Calculations on Ca7ZnHf12O32 in Cm with r2SCAN yield a bulk modulus of 107 GPa.
Calculations on K4MgF6 in R-3c with r2SCAN+rVV10 yield a bulk modulus of 40 GPa.
With r2SCAN, we obtain for the Sr-Cu-Zn compound Sr3CuZn3 in Imm2 a bulk modulus of 30 GPa.
Calculations on the Rh-Be-Zn compound Rh2Be2Zn in P4/mbm with r2SCAN yield a bulk modulus of 195 GPa.
With PBEsol, we obtain for the lanthanum rhodium boride LaRh3B2 in P6/mmm a bulk modulus of 218 GPa.
Calculations on Rh2GeAs in Pmc21 with r2SCAN yield a bulk modulus of 178 GPa.
Calculations on the Th-Ga compound ThGa2 in I41/amd with PBEsol yield a bulk modulus of 106 GPa.
Calculations on the zirconium tantalum silicide ZrTaSi in Pnma with r2SCAN yield a bulk modulus of 171 GPa.